DFT results

* Zn2SSe in P3m1, trigonal, under biaxial strain of -3% in the (0001) plane: MACE-MPA-0 (machine-learned potential) energy difference ΔE with respect to the unstrained lattice 17.27 meV atom⁻¹, mean biaxial stress (tension positive) -4.366 GPa